Simulation summary

[r2SCAN] Tl2HgPdF6 in Fm-3m: V/N = 17 Å^3/atom
[PBE] CrMnO₄ in Cmmm: magnetization M = 0.0 μB per atom; vs observed: Mn0.5Cr0.5O2 (alloy, orthorhombically distorted rutile, CaCl2 type, Pnnm): saturation moment per atom = 0.107 μB
[r2SCAN] Au2MnGa in P4/mmm: maximum local magnetic moment = 4.24 μ_B, spontaneous magnetization = 0.00 T, absolute spin polarisation at the Fermi level = 0.0 %, lowest energy among non-FM spin configurations, referenced to FM = -3.6 meV per magnetic atom
[r2SCAN] LiAlO2 in Fd-3m: ΔHf = -3.0 eV/atom; vs observed: LiAlO2 (phase not stated): formation enthalpy = -1190 kJ/mol (298 K)
[r2SCAN+U] Sr3Cr4O7 in Cmmm: V/N = 14 Å^3/atom
[rev-vdW-DF2] Tl2S in P31m: ΔHf = -0.4 eV/atom; vs observed: Tl2S (R-3): formation enthalpy = -97.1 kJ/mol (298 K)
[r2SCAN+U] FeMoO4 in P2/c: ΔHf = -1.9 eV/atom; vs observed: FeMoO4 (phase not stated): formation enthalpy = -1075 kJ/mol (298 K)
[PBE] CoCs₄O₄ in P-42₁c: magnetization M = 0.0 μB per atom